{"compound": "Sn2SiGe3", "space_group": "P3m1", "system": "neutral O interstitial, 24-atom cell", "method": "GGA-PBEsol", "largest host-atom relaxation distance [angstrom]": 0.535}
{"compound": "(10-10)-oriented trigonal Hf2ZrC3 surface", "space_group": "No. 164", "system": "film 5.7 angstroms in thickness", "method": "GGA-PBEsol", "average nearest-neighbor distance [angstrom]": 2.127, "slab thickness between the outermost nuclei [angstrom]": 4.327, "smallest interatomic separation [angstrom]": 2.123}
{"compound": "(110)-oriented cubic ZrCu2Cd surface", "space_group": "No. 225", "system": "film 6.8 angstroms in thickness", "method": "GGA-PBE", "electronic DOS in a window of about ±0.2 eV centered on the Fermi energy [states/eV per atom]": 0.857}
{"compound": "PtNiCuAl3", "space_group": "P4mm", "system": "neutral Ni-on-Cu antisite, 24-atom cell", "method": "r²SCAN", "remark": "doubtful: a label or description may not fit the structure that was computed", "average nearest-neighbor outward relaxation at the defect site [angstrom]": -0.019}
{"compound": "GeBiAsSe4", "system": "two-dimensional (2D) nanosheet", "method": "GGA-PBE", "theoretical band gap [eV]": 0.0}
{"compound": "monoclinic ordered Hf0.5Ti0.5S2", "space_group": "No. 7", "method": "PET-OMat-S (machine-learned potential)", "softest optical mode frequency at q = 0 (negative if unstable) [1/cm]": 77.59}
{"compound": "tetragonal Hf8AlGe3", "space_group": "No. 89", "method": "GGA-PBEsol", "theoretical band gap [eV]": 0.0}
{"compound": "trigonal Fe3Co10Ni", "space_group": "No. 156", "method": "r²SCAN", "electronic DOS in a window of about ±0.4 eV centered on the Fermi energy [states/eV per atom]": 0.810, "DOS spin polarization near EF [%]": -68.48, "largest atomic spin magnetic moment [μB]": 2.728}
{"compound": "tetragonal ordered HgTe0.5Se0.5", "space_group": "No. 115", "method": "r²SCAN", "atomic volume [Å³/atom]": 33}
{"compound": "rhombohedral HfNbCN", "space_group": "No. 160", "system": "Si on the C site (Si_{C}), (0001)-oriented, in-plane biaxial strain of +1.5%, 1 of 7 sites doped", "method": "GGA-PBEsol", "lattice parameter a [angstrom]": 3.211, "lattice parameter c [angstrom]": 15.73, "average distance from the dopant site to its 6 nearest neighbors [angstrom]": 2.450, "volume change per atom [%]": 2.101}
{"compound": "(001)-oriented monoclinic InGaO3 surface", "space_group": "No. 12", "system": "film 17.7 angstroms in thickness", "method": "r²SCAN", "ionization energy [eV]": 6.7}
{"compound": "α-LiAlO2", "space_group": "R-3m", "system": "(11-20) surface, 4.2 Å film", "method": "HSE06@PBE", "electron affinity χ [eV]": 2.5}
{"compound": "B3N2P", "space_group": "P3m1", "system": "(11-20) surface, 4.1 Å film", "method": "GGA-PBEsol", "average nearest-neighbor distance [angstrom]": 1.564, "slab thickness between the outermost nuclei [angstrom]": 3.674, "smallest interatomic separation [angstrom]": 1.447}
{"compound": "MnCoF4", "system": "(100) film, about 10 Å thick ({110} on the underlying tetragonal axes), with Cl for the outermost F", "method": "r²SCAN", "total magnetic moment per atom [Bohr magnetons per atom]": 1.3}
{"compound": "orthorhombic Ag2Tl2AsCl", "space_group": "No. 31", "method": "GGA-PBE", "electronic DOS in a window of about ±0.4 eV centered on the Fermi energy [states/eV per atom]": 0.130}
{"compound": "Hf2CSn MAX phase", "system": "O on the C site (O_{C}), sublattice concentration 1/8", "method": "AM05", "remark": "doubtful: it includes the strain energy of another functional's geometry", "substitution energy [eV]": -2.3}
{"compound": "trigonal InGaAlAs3", "space_group": "No. 156", "method": "GGA-PBEsol", "atomic volume [Å³/atom]": 25}
{"compound": "(001)-oriented monoclinic BaNi2As2 surface", "space_group": "No. 12", "system": "film 11.7 angstroms in thickness", "method": "GGA-PBEsol", "work function Φ [eV]": 4.2}
{"compound": "GaP", "space_group": "I-4m2", "system": "neutral P interstitial, under +1.2% of biaxial strain in the (001) plane, 32-atom cell", "method": "GGA-PBE", "largest host-atom relaxation distance [angstrom]": 0.765}
{"compound": "MoTe2", "system": "neutral Te-on-Mo antisite in a sheet, 36-atom cell, Te-rich", "method": "GGA-PBEsol", "formation energy [eV]": 3.2}
{"compound": "(111)-oriented cubic iron surface", "space_group": "No. 225", "system": "film 13.8 angstroms in thickness", "method": "GGA-PBE", "remark": "doubtful", "electronic DOS in a window of about ±0.2 eV centered on the Fermi energy [states/eV per atom]": 1.810}
{"compound": "(100)-oriented tetragonal In3PAs2 surface", "space_group": "No. 119", "system": "film 8.5 angstroms in thickness", "method": "PBEsol+D3(BJ)", "ionization energy [eV]": 5.0}
{"compound": "tetragonal TiTaAl6", "space_group": "No. 123", "system": "Sn on the Al site (Sn_{Al}) (next to 8 Al, 2 Ta and 2 Ti), sublattice concentration 1/24", "method": "r²SCAN", "electronic DOS in a window of about ±0.4 eV centered on the Fermi energy [states/eV per atom]": 0.261}
{"compound": "(010)-oriented orthorhombic Y2Sc2AlPN4 surface", "space_group": "No. 44", "system": "film 9.1 angstroms in thickness", "method": "GGA-PBEsol", "surface energy σ [J m⁻²]": 1.0}
{"compound": "Co3Ni3P4", "space_group": "Pmm2", "method": "GGA-PBEsol", "remark": "doubtful", "electronic DOS in a window of about ±0.4 eV centered on the Fermi energy [states/eV per atom]": 0.417}
{"compound": "monoclinic Zr3SSe5", "space_group": "No. 8", "method": "r2SCAN+D3(BJ)", "theoretical band gap [eV]": 0.7}
{"compound": "orthorhombic ordered Ga0.75Al0.25N", "space_group": "No. 38", "method": "GGA-PBEsol", "theoretical width of the largest electronic gap close to EF [eV]": 2.200, "theoretical energy separation between the highest filled and lowest empty states [eV]": 2.200, "experiment": "Ga0.75Al0.25N (alloy): optical gap 4.2 eV (film, nanostructure, 10 K, approximate absorption edge, waveguide layer in GaN quantum dot heterostructure, photoluminescence excitation)"}
{"compound": "(001)-oriented orthorhombic W2MoSi6 surface", "space_group": "No. 21", "system": "film 19.9 angstroms in thickness", "method": "PET-OMat-S (machine-learned potential)", "surface energy σ [J m⁻²]": 1.6}
{"compound": "PbSnO2", "system": "two-dimensional (2D) nanosheet", "method": "PBE0@PBE", "remark": "doubtful", "electron affinity χ [eV]": 1.3}
{"compound": "(10-11)-oriented trigonal tellurium surface", "system": "film 14.8 angstroms in thickness", "method": "PET-OMat-S (machine-learned potential)", "surface energy σ [J m⁻²]": 0.2}
{"compound": "tetragonal potassium tetrafluoromanganate(II)", "space_group": "No. 139", "system": "(001) surface, film 6.6 angstroms in thickness", "method": "DFT-LDA", "ionization energy [eV]": 2.3}
{"compound": "GeS2", "space_group": "P42/nmc", "method": "PBEsol+D3", "theoretical band gap [eV]": 1.0, "experiment": "GeS2 (phase not stated): band gap 3.4 eV"}